Simulation summary

Compound & Space group & Method & Bulk resistivity times mean free path along the axis where the product is largest [×10⁻¹⁶ Ω m²] \\
\hline
monoclinic Ga$_4$Pd$_7$Ca$_3$ & #12 & r2SCAN & 45.2 \\
SrMg2PtSn & I4mm & r2SCAN & 20.4 \\